When Vac_Ti^{0} (8-fold site) in Ti3TaRu2 (P4/mmm, tetragonal) (24-site supercell) is calculated with r2SCAN+SOC, the N(E) within ~0.4 eV of E_F is 0.739 states/eV per atom.